First-principles data

AgMo<sub>6</sub>Pt in Pm-3, cubic by OFR2 -> density of states within about 0.4 eV of the Fermi level 0.938 states/eV per atom
BaThP2O8 in C2/c, Sn substituting for P, 1 in 8 by optPBE-vdW -> net spin moment of the cell 1 μB, largest spin moment on one atom 0.587 μB
Fe13Co2Pt in P4/mmm by HSE06 -> net spin moment of the cell 40.78 μB, largest spin moment on one atom 3.077 μB
hafnium germanate in P4/nbm, tetragonal, V<sub>Ge</sub>[0] defect, 48-atom cell, from the pure elements by optB88-vdW (remark: doubtful: it includes the strain energy of another functional's geometry) -> formation energy 10.28 eV
NaPoSe<sub>2</sub> in I4<sub>1</sub>/amd, tetragonal by BEEF-vdW -> density of states within about 0.4 eV of the Fermi level 0.212 states/eV per atom
Hf5Co2Au in I4/mcm, neutral Hf interstitial, 32-atom cell by r2SCAN -> density of states within about 0.4 eV of the Fermi level 0.831 states/eV per atom
F<sub>8</sub>Ge<sub>2</sub>Sn in C2/m, monoclinic, S<sub>F</sub> defect (site 3 of 3), 1 in 24 by MS1 (remark: doubtful: it includes the strain energy of another functional's geometry) -> substitution energy 3.87 eV
UNI, sheet by r2SCAN (remark: doubtful) -> density of states within about 0.4 eV of the Fermi level 0.677 states/eV per atom, spin polarisation near the Fermi level 99.88 %
CaMgS2 in Cmcm by r2SCAN -> theoretical smallest direct gap 3.562 eV
scheelite-type lithium scandium tetrafluoride, (001) surface plane, 12.5 Å film by LDA (remark: doubtful: it includes the strain energy of another functional's geometry) -> surface energy 0.80 J/m2
AuCd-type MoPt, (110) surface plane, 5.8 Å film by rMS-RPBEl (remark: doubtful: it includes the strain energy of another functional's geometry) -> surface energy 2.94 J/m2
PbTe<sub>2</sub> in I4/mcm, tetragonal by r2SCAN -> volume 33.8 Å³/atom